r2SCAN meta-GGA run on ZrNiRhCu (Pmmm) finished: mean Bader charge (Zr) = 1.64 e, mean Bader charge (Ni) = -0.46 e, mean Bader charge (Rh) = -0.93 e, mean Bader charge (Cu) = -0.25 e
r2SCAN+rVV10 run on Ba2IrSnN (P4/mmm) finished: mean Bader charge (Ba) = 1.23 e, mean Bader charge (Ir) = -0.17 e, mean Bader charge (Sn) = -1.07 e, mean Bader charge (N) = -1.23 e
r2SCAN+rVV10 run on Sr2Ag4BiSb3 (P-4m2) finished: mean Bader charge (Sr) = 1.45 e, mean Bader charge (Ag) = -0.27 e, mean Bader charge (Bi) = -0.10 e, mean Bader charge (Sb) = -0.58 e
r2SCAN+U run on low-temperature orthorhombic La2NiO4 finished: mean Bader charge (La) = 2.10 e, mean Bader charge (Ni) = 1.26 e, mean Bader charge (O) = -1.36 e
r2SCAN meta-GGA run on HfCoCuAl (P-3m1) finished: mean Bader charge (Hf) = 1.56 e, mean Bader charge (Co) = -1.62 e, mean Bader charge (Cu) = -1.39 e, mean Bader charge (Al) = 1.44 e
r2SCAN meta-GGA run on YPtZn2Ga (Imm2) finished: mean Bader charge (Y) = 1.80 e, mean Bader charge (Pt) = -1.61 e, mean Bader charge (Zn) = -0.15 e, mean Bader charge (Ga) = 0.10 e
r2SCAN+rVV10 run on PuS2Br2 (C2/m) finished: mean Bader charge (Pu) = 1.96 e, mean Bader charge (S) = -0.39 e, mean Bader charge (Br) = -0.59 e
r2SCAN meta-GGA run on KGaP2O7 (P21/c) finished: mean Bader charge (K) = 0.90 e, mean Bader charge (Ga) = 2.16 e, mean Bader charge (P) = 3.89 e, mean Bader charge (O) = -1.55 e